PBE+D3(BJ) run on In₂PAs(110) [I-42d], 8.6-Å-thick slab finished: ionisation energy = 5.08 eV
HSE06@PBE run on Mo₂SSe₃ [P3m1], -1% biaxial strain in the (0001) plane finished: computed largest eigenvalue gap in the neighborhood of the Fermi level = 1.179 eV, computed energy gap between occupied and unoccupied states = 1.179 eV
HSE06@PBE run on zinc-blende GaN [F-43m], (110) surface, 11.1 Å film finished: computed band gap = 2.80 eV; vs experimental value: bulk GaN (cubic, F-43m): band gap 3.3 eV
DFT (r2SCAN) run on Zr6CN5 [P2/m] finished: cell parameter a = 5.653 Å, cell parameter along the b axis = 3.261 Å, unit-cell parameter c = 7.970 Å
DFT (PBE) run on CrN(11-20) [P-6m2], 6.7-Å-thick slab finished: electron work function = 4.52 eV
PBE+D3(BJ) run on NbWS₃Te [P3m1], P substitutional on S (P(S)) (site 2 of 3), 1/12 substitution (remark: doubtful) finished: density of states within about 0.4 eV of the Fermi energy = 0.507 states/eV per atom
DFT (PBE) run on WTi₃C₄ [R-3m], Mo substitutional on Ti (Mo(Ti)) (site 2 of 2), 1/12 substitution finished: substitution energy = 1.42 eV
DFT (PBE) run on TaSe2, Cl substituting for Se in a sheet, 4.17% Cl finished: electron work function = 5.38 eV
DFT-LDA run on CdZnS₂ [P3m1] (remark: doubtful: it includes the strain energy of another functional's geometry) finished: formation enthalpy = -0.76 eV atom⁻¹
PW91 run on Rb₂Au₂IBr₅ [P1] (remark: doubtful: it includes the strain energy of another functional's geometry) finished: enthalpy of mixing ΔH_mix from the C2/m end members RbAuI₃ and RbAuBr₃ = -1.622 meV/atom
PBE+D3(BJ) run on NbMoS₄ [Cm] finished: density of states within about 0.2 eV of the Fermi energy = 0.485 states/eV per atom
r2SCAN+D3(BJ)-ATM run on chalcopyrite CdGeAs₂(110), 8.4-Å-thick slab finished: ionisation energy = 5.21 eV
DFT-LDA run on hexagonal K₃Sb(0001), 10.7-Å-thick slab (remark: doubtful: it includes the strain energy of another functional's geometry) finished: surface energy σ = 0.24 J/m²
DFT (PBEsol) run on Ta3C2P [R32] finished: density of states within about 0.4 eV of the Fermi energy = 0.731 states/eV per atom, VRH shear modulus G = 117.2 GPa, Young's modulus (Voigt–Reuss–Hill average) = 305.4 GPa, ω_max(Γ) of the simulation cell = 470.9 1/cm, enthalpy of mixing ΔH_mix from the P-6m2 end members TaP and TaC = 229.6 meV/atom
DFT-LDA run on Sc₂AlN₃(001) [Cmcm], 8.7-Å-thick slab finished: ionisation energy = 3.89 eV
HSE06@PBE run on SnSiC₂ [R3m] finished: computed band gap = 1.72 eV